{"formula": "O vacancy with 2 N in place of 2 O beside it near the interface of amorphous HfO2 on amorphous In2O3", "case": "distance from interface 1 into the amorphous HfO2: 5.4 Å", "xc": "HSE06", "remark": "one site in one model; one charge is only metastable; involves a charge at which two N have bonded as N2 or its anion; the defect moves or rebonds away from this site; includes a wider rearrangement of the stack; an unsure charge correction; this method missed its lab check", "transition level above valence band of amorphous In2O3 (+6/+5) [eV]": 2.43, "transition level above valence band of amorphous In2O3 (+6/+4) [eV]": 2.20}